Computed values

Mg5VCl12 (C2/m) | HSE06 | calculated energy band gap: 4.74 eV
Ac(CN2)I (P21/m) | HSE06 | calculated energy band gap: 3.77 eV
Ba<sub>2</sub>NdUO<sub>6</sub> (C2/m) | HSE06 (remark: 4f levels left out) | calculated energy band gap: 3.90 eV
Na<sub>2</sub>CuPd<sub>2</sub>O<sub>6</sub> (C2/m) | HSE06 | calculated energy band gap: 2.56 eV
Rb<sub>2</sub>Cu<sub>3</sub>F<sub>8</sub> (C2/m) | HSE06 | calculated energy band gap: 4.47 eV
Pd5Pt3 (I-4m2) | HSE06 | calculated energy band gap: 0.00 eV
C<sub>6</sub>H<sub>8</sub>ClN<sub>3</sub>O<sub>2</sub> (P2<sub>1</sub>/c) | r²SCAN+rVV10 | calculated energy band gap: 2.57 eV
Rb<sub>3</sub>Hg<sub>2</sub>Br<sub>7</sub> (Cmmm) | HSE06 | calculated energy band gap: 0.70 eV
Tl<sub>2</sub>CuMnBr<sub>5</sub> (Cmc2<sub>1</sub>) | r²SCAN+U+rVV10 | calculated energy band gap: 1.79 eV
KU<sub>2</sub>O<sub>6</sub> (F-43m) | HSE06 | calculated energy band gap: 3.00 eV
Sb<sub>2</sub>AsP (R3m) | r²SCAN+rVV10 | calculated energy band gap: 0.00 eV
EuYbCu<sub>2</sub>Sb<sub>2</sub> (P-3m1) | HSE06 | calculated energy band gap: 0.00 eV